Computed values

Compound	Symmetry	Case	Functional	Volume [Å³ per atom]
BaLaCu2Sb2	#164	-	PET-MAD-S 1.6 (machine-learned potential)	27
Be4CdTe5	#119	-1.6% strain applied along the [001] axis	r2SCAN meta-GGA	25